First-principles data

formula, case, functional, remark, impurity segregation energy with respect to the substitutional position in bulk Al (negative = attractive) [eV]
fcc Al symmetric tilt Σ5 (310)/[001] GB with Cu solute, "interstitial site of lowest energy, 1 impurity atom per 1.01 nm²", DFT (r2SCAN), this method missed its lab check, -0.45